Simulation summary

| Crystal | Symmetry | Case | Theory | Remark | Result | measured |
|---|---|---|---|---|---|---|
| rhenium ditelluride | - | sheet | CHGNet 0.3.0 (machine-learned potential) | - | lowest optical phonon at the zone centre (negative if imaginary) 91.05 cm⁻¹ | - |
| bismuth indate | Pnma | - | HSE06@PBE | - | calculated band gap 3.4 eV | - |
| B2 cobalt aluminide | Pm-3m | - | PBEsol | - | bulk modulus 195 GPa | bulk modulus = 162 GPa (CsCl type) |
| In5P2As3 | R3m | +0.75% biaxial strain in the (11-20) plane | PBEsol | - | strain normal to the (11-20) plane -0.542 % | - |
| Mg6AuPd | P4/mmm | - | PET-OMat-S (machine-learned potential) | - | elastic constant C44 43.63 GPa | - |
| Ba2MnPAs | Cmc21 | - | PBE | - | formation energy -0.8 eV per atom | - |
| ScAl3N4 | P3m1 | - | HSE06 | - | calculated smallest direct gap 4.351 eV | - |
| B1 scandium phosphide | - | at 8 GPa | PBE | - | density of states within about 0.2 eV of the Fermi level 0.129 states/eV per atom | - |
| Tl-2201 | I4/mmm | +3% biaxial strain in the (100) plane | PBE | - | density of states within about 0.4 eV of the Fermi level 0.122 states/eV per atom; energy relative to the unstrained cell 10.77 meV/atom; mean in-plane stress, positive in tension 3.572 GPa | - |
| BiSbTe3 | Pmc21 | - | PBE+D3(BJ) | - | formation energy -0.1 eV per atom | - |
| Ag2Bi2S3Te3 | Cm | - | vdW-DF2 | - | volume 34 Å³ per atom | - |
| K6ZnS4 | P63mc | - | r2SCAN | - | volume 29 Å³ per atom | - |
| Cd2CrMoO8 | I-4m2 | - | PBE | doubtful | electron effective mass 6.23 electron masses | - |
| HfFeNO | R3m | - | PBEsol | - | volume 11 Å³ per atom | - |
| AlBN2 | R3m | +2% biaxial strain in the (0001) plane | GW (G0W0 from PBE) | - | calculated band gap 4.7 eV | - |
| CaZn3O4 | Amm2 | -2% biaxial strain in the (010) plane | LDA | - | volume 13 Å³ per atom | - |
| Sc4GaB2N7 | Cm | - | PBE | doubtful | hole mass (harmonic mean over directions) 0.754 m_e | - |
| Rb2AuInBr6 | Fm-3m | - | WC | - | volume 32 Å³ per atom | - |
| Ge3SiO8 | C2 | -1% biaxial strain in the (001) plane | GLLB-SC | - | electron effective mass 0.56 electron masses | - |
| GeSnS2 | Pma2 | - | mBJ | - | electron effective mass 0.34 electron masses | - |
| cadmium thioaluminate | I-4 | at 4 GPa | PBE | - | calculated smallest direct gap 3.184 eV | CdAl2S4 (tetragonal, I-4) at ambient pressure: band gap = 4.2 eV (approximate) |
| Sc2YAl2N5 | R-3m | - | r2SCAN | - | electron effective mass 0.33 electron masses | - |
| ZrCo6Ge6 | P6/mmm | - | PBE | - | density of states within about 0.4 eV of the Fermi level 0.763 states/eV per atom | - |
| Ti4CoAlN2 | P-6m2 | -1.5% uniaxial strain along [0001] | SCAN | - | density of states within about 0.2 eV of the Fermi level 0.724 states/eV per atom | - |